According to DFT-r2SCAN, MgZr<sub>5</sub>Rh<sub>6</sub> (Immm, #71) has a worst-axis resistivity scaling figure of merit ρ<sub>0</sub> × λ of 18.0 ×10⁻¹⁶ Ω m².